Computed values

* CdAl4Sb4S (space group R3m), Al vacancy, site 3a at 0 0 0.79: r2SCAN+rVV10 with HSE06 band edges number of unpaired electrons (q = -1) 2, number of unpaired electrons (q = -2) 1, number of unpaired electrons (q = -3) 0.00
* trigonal BaTa₂O₆ (space group P3̄1m), Fe_Ta: r2SCAN with HSE06 band edges number of unpaired electrons (q = +1) 4, number of unpaired electrons (q = 0) 3, number of unpaired electrons (q = -2) 5, number of unpaired electrons (q = -3) 4
* monoclinic Al₂Si₂O₇ (space group C2/c), V_Si: r2SCAN with HSE06 band edges (remark: further charges may be stable) number of unpaired electrons (q = +2) 0.00, number of unpaired electrons (q = +1) 1, number of unpaired electrons (q = 0) 0.00, number of unpaired electrons (q = -2) 2, number of unpaired electrons (q = -3) 1, number of unpaired electrons (q = -4) 0.00
* rhombohedral CaSc₂TiO₆ (space group R3), F_O, 9b position, fractional coordinates 0.08, 0.71, 0.28: r2SCAN with HSE06 band edges (remark: further charges may be stable) number of unpaired electrons (q = +1) 0.00, number of unpaired electrons (q = 0) 1